Computed values

[r²SCAN] ScZr4Ir2Cu3Sn5 [C2]: net spin moment = 0.0 μB/atom
[r2SCAN+rVV10] monoclinic Pa₂GeO₆ [#9]: net spin moment = 0.0 μB/atom
[HSE] orthorhombic titanium dioxide [#60]: net spin moment = 0.0 μB/atom
[r2SCAN+rVV10] monoclinic tin(II) phosphite [#9]: net spin moment = 0.0 μB/atom
[r2SCAN+rVV10] cubic Ga₆AlAs₄Te₄ [#216]: net spin moment = 0.0 μB/atom
[HSE] cubic PtSbP [#198]: net spin moment = 0.0 μB/atom
[r2SCAN+rVV10] rhombohedral CaGeSi [#166]: net spin moment = 0.0 μB/atom
[r²SCAN] rhombohedral RbHf₇Nb₂N₁₀ [#166]: net spin moment = 0.0 μB/atom
[r2SCAN+rVV10] tetragonal Sn₃Te [#123]: net spin moment = 0.0 μB/atom
[r2SCAN+rVV10] tetragonal Sr₄As₂S [#122]: net spin moment = 0.0 μB/atom
[r²SCAN] tetragonal WPt₈Cu [#139]: net spin moment = 0.0 μB/atom
[SCAN] monoclinic NaGeTaO₅ [#15]: net spin moment = 0.0 μB/atom